Compound; Symmetry; Theory; Remark; ω_max(Γ) [cm⁻¹]
La3GaO; Pm-3m; SevenNet-l3i5 (machine-learned potential); without LO-TO splitting; 283